Computed values

Crystal  Space group  System  Functional  Remark  Result
trigonal Al2PSb  P3m1, no. 156  uniaxially strained by -3% along [11-20]  DFT-PBEsol  without LO-TO splitting  top optical phonon 414 cm⁻¹
rhombohedral intermetallic CoFe  R-3m, no. 166  -  MEAM (force field)  -  energy relative to the Amm2 structure -26.03 meV/atom
HfSnS2Se2  -  free-standing 2D crystal  DFT-PBE  -  energy of formation -0.84 eV per atom
Cs2BiPO4  C2  -  DFT-PBE  -  calculated smallest direct gap 1.911 eV
ScAlN2  P3m1  -  DFT-PBEsol  without LO-TO splitting  top optical phonon 662 cm⁻¹
triclinic magnesium titanium sulfide MgTiS3  P1, no. 1  sheared by +2.25% between the [100] and [010] axes  DFT-HSE06  doubtful: the differences between the cells may be largely numerical noise or rounding  calculated smallest direct gap 0.959 eV
tetragonal intermetallic Ti3NbCo8  P-4m2, no. 115  uniaxial strain ∥ [110]: +2%, transverse dimensions constant  DFT-PBEsol  -  density of states within about 0.4 eV of the Fermi level 1.464 states/eV per atom; energy relative to the unstrained cell 4.939 meV/atom; uniaxial stress, positive in tension 6.988 GPa
Mg3Cu3As4  P-43m  +2% biaxial strain in the (001) plane  DFT-PBE  -  density of states within about 0.2 eV of the Fermi level 0.511 states/eV per atom; energy relative to the unstrained cell 3.573 meV/atom; mean in-plane stress, positive in tension 1.460 GPa
tetragonal tantalum germanide TaGe  I4_1md, no. 109  -  PET-MAD-S 1.6 (machine-learned potential)  -  shear modulus (Hill average) 112.9 GPa; Young's modulus (Hill average) 277.2 GPa; elastic constant C11 285.1 GPa; elastic constant C12 160.4 GPa; elastic constant C13 101.7 GPa; elastic constant C33 245.3 GPa
monoclinic SnSi3O8  C2/m, no. 12  -  PBE0  -  calculated band gap 6.24 eV
tetragonal intermetallic HfZn2Ga  P4/mmm, no. 123  -  DFT-r2SCAN  -  elastic constant C13 70.69 GPa; elastic constant C33 193.2 GPa; elastic constant C44 82.41 GPa; Poisson's ratio (Hill average) 0.234; longitudinal speed of sound in a polycrystal 4.715 km/s; transverse speed of sound in a polycrystal 2.780 km/s
tetragonal scandium yttrium nitride ScYN2  P4/mmm, no. 123  same cell size and shape as ScInN2  MACE-MPA-0 (machine-learned potential)  -  elastic constant C44 147.9 GPa; Poisson's ratio (Hill average) 0.217; longitudinal speed of sound in a polycrystal 9.052 km/s; transverse speed of sound in a polycrystal 5.444 km/s; elastic Debye temperature 777.6 K